First-principles data

When tetragonal Hf4ZrBN4 (space group I4/m) is calculated with PET-MAD-S 1.6 (machine-learned potential), the elastic Debye temperature is 519.8 K.

We ran PET-OMAD-S (machine-learned potential) on Cd3Zn3S2Te4 (space group Pm) and found that its elastic Debye temperature is 201.6 K.

We ran DFT (PBEsol) on tetragonal VZnGa2 (space group I-4m2) and found that its elastic Debye temperature is 444.7 K.

When SrCa2LaNi8 (space group R3m) is calculated with SevenNet-0 (machine-learned potential), the elastic Debye temperature is 268.9 K.

We ran DFT (PBEsol) on rhombohedral HgZn2S3 (space group R3m) and found that its elastic Debye temperature is 258.9 K.

We ran Stillinger-Weber (force field) on monoclinic Hg3SSe2 (space group Cc) and found that its elastic Debye temperature is 176.9 K.

When monoclinic Ca2IrRhGa (space group C2) is calculated with r2SCAN meta-GGA, the elastic Debye temperature is 284.6 K.

We ran DFT (PBEsol) on tetragonal RbMgSb (space group P4/nmm) and found that its elastic Debye temperature is 195.2 K.

We ran DFT (PBEsol) on TiWO3 (space group C2/m) and found that its elastic Debye temperature is 474.2 K.

When monoclinic SnGe3Se8 (space group C2) is calculated with r2SCAN meta-GGA, the elastic Debye temperature is 169.6 K.

We ran SevenNet-l3i5 (machine-learned potential) on monoclinic NbAl4 (space group Cm) and found that its elastic Debye temperature is 340.4 K.

We ran HSE06 hybrid DFT on rhombohedral Cs3Ag3AsP (space group R3m) and found that its elastic Debye temperature is 121.4 K.

We ran DFT (PBEsol) on orthorhombic Ga2Al2P3As (space group Cmm2) and found that its elastic Debye temperature is 435.1 K.

We ran MACE-MPA-0 (machine-learned potential) on orthorhombic B3AlNAs3 (space group Amm2) and found that its elastic Debye temperature is 505.2 K.

We ran DFT (PBEsol) on β-magnesium pyrophosphate (space group C2/m) and found that its elastic Debye temperature is 696.0 K.

We ran DFT (PBEsol) on monoclinic Zn5SSe2Te2 (space group Cm) and found that its elastic Debye temperature is 261.3 K.